- Al2B3As4P (Cm): revPBE+D3(BJ) (remark: doubtful: it includes the strain energy of another functional's geometry) mixing enthalpy with respect to Cm Al2B3P5 and Cm Al2B3As5 12.70 meV per atom